compound; symmetry; theory; electron band mass [m0]
YHSe2; P21/m; r²SCAN+D3(BJ); 1.09